DFT results

ordered Mg0.2Zn0.8S [P3m1]; r2SCAN, an upper bound; E_nonpolar − E_polar: 154.1 meV per atom; polarization switching barrier: 154.1 meV per atom